[LDA] rock salt ScSe, tantalum-for-scandium substitution, 1 in 16: density of states within about 0.4 eV of the Fermi level = 0.642 states/eV per atom
[GGA-PBEsol] TiV3O8 (Immm): net moment = 0.25 μB/atom
[HSE06] Y-Pd-Ni compound Y4PdNi (C2/c), (0 0 1) slab, 7.7 Å film: theoretical band gap = 0.00 eV
[HSE06] chalcopyrite MgSiAs2 (I-42d), iron-for-magnesium substitution, 1 in 10: lattice constant a = 5.899 Å, lattice constant c = 10.70 Å, mean distance from the doped site to its 4 nearest neighbours = 2.531 Å, change in volume per atom = -0.621 %
[vdW-DF-cx] LiAlO2 (I41/amd), neutral Al vacancy, 40-atom cell: net spin moment of the cell = 3 μB, largest spin moment on one atom = 0.567 μB
[HSEsol] FeSi2 (P4/mmm), Pt substituting for Si, 1 in 16: density of states within about 0.4 eV of the Fermi level = 0.168 states/eV per atom
[BEEF-vdW] Pt-Zn-Ga compound Pt4Zn3Ga (I4/mmm), (1 0 0) slab, 10.0 Å film (remark: doubtful: it includes the strain energy of another functional's geometry): surface energy = 1.35 J/m2
[GGA-PBEsol] rubidium cadmium indium chloride RbCdInCl6 (P312), neutral vacant chlorine site, 27-atom cell: net spin moment of the cell = 1 μB, largest spin moment on one atom = 0.292 μB
[HSE06] Pb3Cd5S6Te2 (Cm), phosphorus-for-sulfur substitution (site 2 of 6), 1 in 12: theoretical widest gap near the Fermi level = 1.277 eV, theoretical gap between filled and empty levels = 0.000 eV
[HSE06] SrLaFeSnO6 (Pc), Mn substituting for Fe, 1 in 4 (remark: not the ground state; doubtful): theoretical widest gap near the Fermi level = 2.421 eV
[HSEsol] Hf2CSi (P63/mmc), neutral hafnium self-interstitial, 32-atom cell: density of states within about 0.4 eV of the Fermi level = 0.318 states/eV per atom
[HSE06] Cd5STe4 (Cm): volume = 33.1 Å³/atom
[SevenNet-0 (machine-learned potential)] lithium platinum fluoride Li2PtF6 (P42/mnm), neutral vacant platinum site, 36-atom cell, from the pure elements (remark: doubtful: the cell, or its vacuum, may be too small for this result): defect formation energy = 9.17 eV
[MS2] Ge3N4, thin film exposing the (0001) face, about 8 Å thick, with As for the outermost N: theoretical smallest direct gap = 1.248 eV
[GGA-PBEsol] Hf-Zn-Al compound Hf5Zn2Al (Fmmm) (remark: doubtful: it relaxed to a cell whose proportions differ from the given one's by over 8%): volume = 18.5 Å³/atom
[GGA-PBEsol] YScSe2 (R3m): volume = 21.5 Å³/atom
[r²SCAN] MgLaPd2Zn (I-4m2), (100) surface, 6.0 Å film: density of states within about 0.2 eV of the Fermi level = 0.368 states/eV per atom
[r2SCAN+SOC] ZrPdIn2 (Cmcm), (001) surface, 13.9 Å film: surface energy = 1.49 J/m2
[MACE-MPA-0 (machine-learned potential)] orthorhombic PtSi, (1 1 0) slab, 6.1 Å film: surface energy = 1.36 J/m2
[GGA-PBEsol] cesium gold cadmium selenide CsAuCdSe2 (C2/m), neutral vacant cadmium site, 30-atom cell, from the pure elements: defect formation energy = 2.73 eV
[HSE03] InAlAsSb (R3m), neutral vacant indium site (next to 1 As and 3 Sb), 32-atom cell: theoretical gap between filled and empty levels = 0.000 eV
[GGA-PBEsol] V-W-Ru compound V3WRu2 (Cmmm), (0 1 0) slab, 12.7 Å film: work function = 4.86 eV
[MS-B86bl] calcium magnesium platinum silicide Ca2MgPt4Si3 (P-4m2), neutral silicon on the platinum site (site 2 of 3), 30-atom cell: density of states within about 0.4 eV of the Fermi level = 0.456 states/eV per atom
[GGA-PBEsol] tantalum silver sulfide TaAgS2 (P63/mmc), (10-10) slab, 11.4 Å film: surface energy = 1.11 J/m2